DFT-HSE06 gives BiNa5Te4 in Immm a theoretical band gap of 1.46 eV.

r2SCAN+rVV10 predicts that C20H14F4N4O2 in P-1 has a theoretical band gap of 3.58 eV.